Formula; Space group; Functional; Bulk elastic modulus [GPa]
IrPdZn6; Pmm2; DFT (r2SCAN); 141
YCuAg2; Cmcm; DFT (r2SCAN); 94